crystal & case & theory & remark & result \\
\hline
Al_In-F complex near the a-HfO$_2$/a-In$_2$O$_3$ interface & distance from interface 1 into the amorphous In$_2$O$_3$: 3.0 Å & HSE06 & one site in one model; includes a wider rearrangement of the stack; not checked against measurements & binding energy with respect to atomic F (positive = exothermic binding) at E$_F$ = E$_C$ of amorphous In$_2$O$_3$ 4.14 eV \\
near-interface W_Ga with added F in a-SiO$_2$/a-InGaZnO$_4$ (model 2) & distance from interface 1 into the amorphous InGaZnO$_4$: 2.5 Å & HISS & one site in one model; includes a wider rearrangement of the stack; a lower state of another sort isn't counted; not checked against measurements & E$_b$(F) at E$_F$ = E$_V$ of a-InGaZnO$_4$ (vs. free F atom, E$_b$ > 0 means bound) 1.38 eV; F binding energy with E$_F$ at midgap of a-InGaZnO$_4$ (free-atom reference, positive = bound) 3.16 eV \\
S vacancy plus F close to the interface between amorphous SiO$_2$ and a MoS$_2$ monolayer & within 1L MoS$_2$, 1.5 Å away from interface no. 1 & HSE06+D3(BJ) & one site in one model; not checked against measurements & energy released on binding a free F atom, with the defect in charge state +1 both before and after 5.40 eV; energy released on binding a free F atom, with the defect in charge state 0 both before and after 4.29 eV; E$_b$ (>0 bound, free F atom reference) with E$_F$ at the VBM of ML MoS$_2$ 5.35 eV; binding energy (positive if bound) relative to a free F atom, Fermi level at mid-gap of monolayer MoS$_2$ 4.29 eV \\
N DB (two Si backbonds) + F near the Si$_3$N$_4$/Si(001) interface & distance from interface 1 into the amorphous Si$_3$N$_4$: 4.4 Å & HISS & one site in one model; the site was built around H, so may be tight; a lower structure may be missing; not checked against measurements & energy released on binding a free F atom, with the defect in charge state 0 both before and after 2.23 eV; BE relative to gas-phase atomic F (E$_F$ − E$_V$ = 0 in Si, positive = favorable binding) 2.23 eV; dissociation energy to release a free F atom with the Fermi level at midgap of Si (positive if bound) 1.63 eV; F detachment energy to a free atom (electron chemical potential at the Si conduction band bottom, positive if bound) 0.92 eV \\